Simulation summary

According to PBEsol on HSE06 geometries, the Nb_Zr defect in monoclinic ZrO2 [P21/c] (charge -1, spin 1, about C1 symmetry, nucleus: Zr with 7 O at 2.05 to 2.29 Å, 3.43 Å from the atom with the most spin) (remark: not checked against measurements) has a C_Q(⁹¹Zr) of -20.0 MHz.